compound	case	theory	remark	result
the reaction cyclo[CH(O)CH2CHCHCHCH2CH2CH]* → cyclo[CH(O)CH2CHCHCHCHCH2CH]* + H* on Cu(111)	-	optB88-vdW//rev-vdW-DF2	the same calculation in rev-vdW-DF2 missed its lab check	reaction barrier measured from the adsorbed reactant 0.76 eV
single interstitial Ga atom in a-Al2O3	charge state q = +1, lowest-energy site per supercell, averaged over supercells	r2SCAN meta-GGA	a learned potential made the glass	q_Bader(Ga) 0.74 e; net magnetic moment (spin) 0 μB